Calculated properties

NbH₄ + H channel of gas-phase NbH₅ dissociation; r2SCAN-D4//ωB97X-D3(BJ) (remark: not checked against measurements); bond dissociation energy at 0 K 2.39 eV
gas-phase dissociation Ir(Me-amd)(cod) → Ir(cod) + Me-amd, Me-amd: N,N'-dimethylacetamidinato, cod: 1,5-cyclooctadiene; ωB97M-V//ωB97X-D3(BJ) (remark: not checked against measurements); bond dissociation energy at 0 K 4.83 eV
gas-phase dissociation GaMe2(vinyl) → GaMe(vinyl) + CH3; PBE0-D3(BJ)//ωB97X-D3(BJ) (remark: not checked against measurements); bond dissociation energy at 0 K 3.16 eV
Nb(NH₂) + O channel of gas-phase NbO(NH₂) dissociation; PBE0-D3(BJ)//ωB97X-D3(BJ) (remark: not checked against measurements); bond dissociation energy at 0 K 7.04 eV
the gas-phase dissociation InFCl2 → InCl2 + F; r2SCAN-D4//ωB97X-D3(BJ) (remark: not checked against measurements); bond dissociation energy at 0 K 4.41 eV
IrOF + O channel of gas-phase IrO₂F dissociation; B2GP-PLYP-D3(BJ)//ωB97X-D3(BJ) (remark: not checked against measurements); bond dissociation energy at 0 K 4.55 eV
gas-phase dissociation TiCpH3 → TiCpH2 + H; ωB97M-V//ωB97X-D3(BJ) (remark: not checked against measurements); bond dissociation energy at 0 K 2.28 eV
GeF₃ + Cl channel of gas-phase GeF₃Cl dissociation; PBE0-D3(BJ)//ωB97X-D3(BJ) (remark: not checked against measurements); bond dissociation energy at 0 K 3.93 eV
Ni(CO)₂(NH₃) → Ni(CO)(NH₃) + CO (gas phase); CCSD(T)//ωB97X-D3(BJ) (remark: not checked against measurements); bond dissociation energy at 0 K 1.11 eV
SnCl(NH₃) + Cl channel of gas-phase SnCl₂(NH₃) dissociation; ωB97M-V//ωB97X-D3(BJ) (remark: not checked against measurements); bond dissociation energy at 0 K 4.17 eV
the gas-phase dissociation SnMe2F2 → SnMeF2 + CH3; ωB97M-V//ωB97X-D3(BJ) (remark: not checked against measurements); bond dissociation energy at 0 K 2.95 eV
the gas-phase dissociation AsH2(NH2) → AsH(NH2) + H; PBE0-D3(BJ)//ωB97X-D3(BJ) (remark: not checked against measurements); bond dissociation energy at 0 K 2.78 eV